Simulation summary

Al₃AuIrNiZr₃ in P-6 | DFT (r2SCAN) | field gradient Vzz (Ir): 43.9 ×10²¹ V/m² | field gradient's asymmetry (Ir): 0.00 | quadrupole coupling size (Ir): 866 MHz | highest NQR line (Ir): 433 MHz
CuPtY in P-6m2 | DFT (r2SCAN) | field gradient Vzz (Pt): 17.7 ×10²¹ V/m² | field gradient's asymmetry (Pt): 0.00
Al₂IrTi₈ in Immm | DFT (r2SCAN) | field gradient Vzz (Ir): 27.8 ×10²¹ V/m² | field gradient's asymmetry (Ir): 0.34 | quadrupole coupling size (Ir): 549 MHz | highest NQR line (Ir): 280 MHz
La3Ir2Cu3 in Cmcm | DFT (r2SCAN) | field gradient Vzz (Ir): 25.1 ×10²¹ V/m² | field gradient's asymmetry (Ir): 0.82 | quadrupole coupling size (Ir): 494 MHz | highest NQR line (Ir): 273 MHz
Pd₃IrZr₄ in Pm | DFT (r2SCAN) | field gradient Vzz (Ir): 21.7 ×10²¹ V/m² | field gradient's asymmetry (Ir): 0.07 | quadrupole coupling size (Ir): 429 MHz | highest NQR line (Ir): 215 MHz
AuPd₄Mg₃ in Pmmm | DFT (r2SCAN) | field gradient Vzz (Au): 8.23 ×10²¹ V/m² | field gradient's asymmetry (Au): 0.48 | quadrupole coupling size (Au): 109 MHz | highest NQR line (Au): 56.5 MHz
AlPt₂Pd₆ in P4₂/mnm | DFT (r2SCAN) | field gradient Vzz (Pt): -2.17 ×10²¹ V/m² | field gradient's asymmetry (Pt): 0.78
Pr7Pt3 in P63mc | DFT (r2SCAN) | field gradient Vzz (Pt): 25.3 ×10²¹ V/m² | field gradient's asymmetry (Pt): 0.63
PdAu2Zn in P4/mmm | DFT (r2SCAN) | field gradient Vzz (Au): -13.6 ×10²¹ V/m² | field gradient's asymmetry (Au): 0.53
IrNi₇Fe₄ in P-1 | DFT (r2SCAN) | field gradient Vzz (Ir): -3.88 ×10²¹ V/m² | field gradient's asymmetry (Ir): 0.23 | quadrupole coupling size (Ir): 76.6 MHz | highest NQR line (Ir): 38.6 MHz
Ti4NbIr in C2/m | DFT (r2SCAN) | field gradient Vzz (Ir): 6.24 ×10²¹ V/m² | field gradient's asymmetry (Ir): 0.91
PtCoSi₄ in R-3m | DFT (r2SCAN) | field gradient Vzz (Pt): 7.90 ×10²¹ V/m² | field gradient's asymmetry (Pt): 0.00